Q: What does r2SCAN+rVV10 give for the anatase polymorph of TiO2 with 1 Sc and 1 Sb incorporated substitutionally at Ti sites for every 8 formula units (lowest arrangement found, stress-free) (remark: this method missed its lab check; these methods wrongly put other TiO2 phases below rutile)?
A: The total-energy difference (this phase minus rutile) is 46.4 meV per formula unit.

Task: estimate the GGA-PBEsol result for α-PbO2-type TiO2 with 1 Ba and 2 Ta both substituting for Ti per 8 formula units (lowest arrangement found, stress-free) (remark: the same calculation in r2SCAN+rVV10 missed its lab check; the rutile cell is probably only metastable; the rutile cell is partly reconstructed; the α-PbO2-type cell is partly reconstructed; these methods wrongly put other TiO2 phases below rutile; the α-PbO2-type cell's phonons weren't tested).
Answer: total-energy difference (this phase minus rutile) -78.8 meV per formula unit

Q: What does HSE06 on r2SCAN+rVV10 geometries give for oxygen-deficient brookite TiO2 with 1 O vacancy and 2 Ti-site Ga per 16 f.u. (lowest arrangement found, stress-free) (remark: the same calculation in r2SCAN+rVV10 missed its lab check; these methods wrongly put other TiO2 phases below rutile; the brookite cell's phonons weren't tested)?
A: The total-energy difference (this phase minus rutile) is -31.0 meV per formula unit.

Task: estimate the GGA-PBEsol result for the anatase polymorph of TiO2 with 4 Sc and 4 Ta incorporated substitutionally at Ti sites for every 8 formula units (lowest arrangement found, stress-free) (remark: the same calculation in r2SCAN+rVV10 missed its lab check; these methods wrongly put other TiO2 phases below rutile).
Answer: total-energy difference (this phase minus rutile) -26.6 meV per formula unit

Task: estimate the LDA result for brookite TiO2 with 2 Pb for Ti and 2 O vacancies in 8 formula units (lowest arrangement found, stress-free) (remark: the same calculation in r2SCAN+rVV10 missed its lab check; the rutile cell is probably only metastable; the rutile cell is partly reconstructed; the brookite cell is probably only metastable; the brookite cell is partly reconstructed; these methods wrongly put other TiO2 phases below rutile; the brookite cell's phonons weren't tested).
Answer: total-energy difference (this phase minus rutile) -91.2 meV per formula unit

Q: What does HSE06 on r2SCAN+rVV10 geometries give for TiO2 (structure type α-PbO2) with Si-for-Ti substitution at a level of 3 Si per 8 f.u. (one quasi-random cell, stress-free) (remark: the same calculation in r2SCAN+rVV10 missed its lab check; these methods wrongly put other TiO2 phases below rutile; the α-PbO2-type cell's phonons weren't tested)?
A: The total-energy difference (this phase minus rutile) is 59.3 meV per formula unit.

Task: estimate the r2SCAN+rVV10 result for brookite TiO2 with 5 Ge for Ti in 8 formula units (one quasi-random cell, stress-free) (remark: this method missed its lab check; these methods wrongly put other TiO2 phases below rutile; the brookite cell's phonons weren't tested).
Answer: total-energy difference (this phase minus rutile) 84.0 meV per formula unit

Task: estimate the HSE06 on r2SCAN+rVV10 geometries result for anatase TiO2 with 1 Mg for Ti and 2 interstitial H in 16 formula units (lowest arrangement found, stress-free) (remark: the same calculation in r2SCAN+rVV10 missed its lab check; the rutile cell can't hold a distortion that may lower it; these methods wrongly put other TiO2 phases below rutile).
Answer: total-energy difference (this phase minus rutile) -60.0 meV per formula unit